Calculated properties

formula  case  method  remark  result
bare tungsten(110)  HfCl4 adsorbed on a full inhibitor layer of butanal (bound by butanal → C4H7O* + ½ H2; 4.0 per nm²), less one molecule per cell,, 1.48 nm² cell  transition-state theory on optB88-vdW//r2SCAN+rVV10  not checked against measurements; with estimated vibrations  Arrhenius E_des for intact molecular desorption at 250 °C 2.00 eV; log10 of the rate coefficient for molecular desorption in s⁻¹ at 150 °C -5.6; log10 of the rate coefficient for molecular desorption in s⁻¹ at 250 °C -1.0; log10 of the rate coefficient for molecular desorption in s⁻¹ at 350 °C 2.1
amorphous SiO2 surface with an OH density of 4.1 nm⁻²  3-hexyne adsorbed, 1.45 nm² cell  transition-state theory on r2SCAN+rVV10  not checked against measurements; one patch of a glass that a learned potential made; the slab has a lower form  Arrhenius E_des for intact molecular desorption at 250 °C 0.76 eV; log10(ν_des / s⁻¹) for desorption of the intact molecule at 250 °C 16.4; log10 of the rate coefficient for molecular desorption in s⁻¹ at 150 °C 7.3; log10 of the rate coefficient for molecular desorption in s⁻¹ at 250 °C 9.1; log10 of the rate coefficient for molecular desorption in s⁻¹ at 350 °C 10.2; log10 of the rate coefficient for molecular desorption in s⁻¹ at 450 °C 11.1
amorphous Si3N4 with 4.3×10¹⁴ cm⁻² NH2 and 4.3×10¹⁴ cm⁻² NH  dicarbonyl(cyclopentadienyl)(ethyl)ruthenium adsorbed on a full inhibitor layer of acetic acid (bound by AcOH + NH2* → C2H3O2* + NH3; 4.3 per nm²), 1.16 nm² cell  transition-state theory on HSE06-D3(BJ)//r2SCAN+rVV10  not checked against measurements; one patch of a glass that a learned potential made; the slab has a lower form; with estimated vibrations  Arrhenius E_des for intact molecular desorption at 250 °C 0.72 eV; log10 of the rate coefficient for molecular desorption in s⁻¹ at 150 °C 9.3; log10 of the rate coefficient for molecular desorption in s⁻¹ at 250 °C 11.0; log10 of the rate coefficient for molecular desorption in s⁻¹ at 350 °C 12.1
bare Ru(0001)  tetrakis(dimethylamido)hafnium adsorbed on a full inhibitor layer of pyridine (bound by pyridine → pyridine*; 2.5 per nm²), 1.57 nm² cell  transition-state theory on optB88-vdW//r2SCAN+rVV10  not checked against measurements; with estimated vibrations  Arrhenius E_des for intact molecular desorption at 250 °C 0.94 eV; log10 of the rate coefficient for molecular desorption in s⁻¹ at 150 °C 7.9; log10 of the rate coefficient for molecular desorption in s⁻¹ at 250 °C 10.0; log10 of the rate coefficient for molecular desorption in s⁻¹ at 350 °C 11.5